Calculated properties

At the PET-OMAD-S (machine-learned potential) level, orthorhombic ordered Sc₀.₅Al₀.₂₅In₀.₂₅N in No. 25 (remark: doubtful: the cell and its end members may not have kept one structure) shows an energy of mixing from ScInN2 and ScAlN2 in the Pmmn structure of 58.61 meV/atom.